Simulation summary

| Crystal | Case | Method | Remark | Result |
|---|---|---|---|---|
| H-modified Mo(110) (1.2 H nm⁻² added to the bare surface) | recoil ejection of MoH from the surface, kick along the outward normal to the group MoH as a whole with ligands that it shared with its neighbours, which has 10 Mo-Mo and 2 H-Mo bonds to the surface and whose Mo lies 1.11 Å below the highest atom, 0.84 nm² cell at 0 K | r²SCAN+rVV10 on r²SCAN geometries | the same calculation in r2SCAN missed its lab check on differences between elements' cohesive energies | ΔE for removal of neutral MoH to infinity (all atoms frozen) 8.92 eV |
| amorphous HfO2 (6.7 OH per nm²) after substitution of Cl for OH at 1.7 per nm² | recoil ejection of Hf from the surface, θ = 0° kick along the outward normal to Hf, anchored by 6 Hf-O and 1 Hf-Cl bonds, 3.57 Å below the highest atom, 1.19 nm² cell, 0 K | r²SCAN+rVV10 on r²SCAN geometries | not checked against measurements; a learned potential made the glass | energy required to fully detach neutral Hf without re-optimisation of any atomic positions 25.20 eV |
| (2×1)-reconstructed Si(100) surface with one H per dimer atom, of which 6.8 per nm² are then replaced with I | recoil ejection of I from the surface, iodine at the very top of the slab, attached through 1 I–Si bond, recoiling perpendicularly outward, 0 K, 1.18 nm² cell | r2SCAN | this method missed its lab check on differences between elements' cohesive energies | energy required to fully detach neutral I without re-optimisation of any atomic positions 2.74 eV |